Simulation summary

CaCl2(010) on AgAlO2(10-10)
functional: r²SCAN+rVV10
work of separation: 0.716 J/m²
minimum atom–atom distance between film and substrate: 2.37 Å
interface dipole barrier: 1.55 eV

ZrN(100) on tetragonal MoO2(001)
functional: r²SCAN+rVV10
work of separation: 2.89 J/m²
minimum atom–atom distance between film and substrate: 1.97 Å
ΔΦ (ZrN relative to MoO2): -2.28 eV

Pt2Si(100) on hexagonal Si3N4(10-10)
functional: r²SCAN+rVV10
remark: this method failed a lab check: work of separation
work of separation: 2.16 J/m²

wolframite-type MgWO4(010) with a Ru(0001) overlayer
functional: r²SCAN+rVV10
remark: this method failed a lab check: a work of adhesion's change between two substrates
work of separation: 1.13 J/m²
work of adhesion (lesser of the work of separation and twice the metal surface energy): 1.13 J/m²
wetting angle θ: 131 deg

rhombohedral Al2O3(11-23) on CdP2(100)
functional: r²SCAN+rVV10
work of separation: 0.744 J/m²
minimum atom–atom distance between film and substrate: 2.23 Å
interface dipole barrier: 0.127 eV

TiC(100) on TiH2(112)
functional: r²SCAN+rVV10
work of separation: 3.01 J/m²
minimum atom–atom distance between film and substrate: 2.06 Å
ΔΦ (TiC relative to TiH2): 1.24 eV

Ir(100) on TiC(100)
functional: r²SCAN+rVV10
work of separation: 4.03 J/m²
minimum atom–atom distance between film and substrate: 2.10 Å
ΔΦ (Ir relative to TiC): 1.12 eV

cubic CuI(110) on CdSiAs2(101)
functional: r²SCAN+rVV10
work of separation: 0.392 J/m²
minimum atom–atom distance between film and substrate: 2.31 Å
interface dipole barrier: -0.163 eV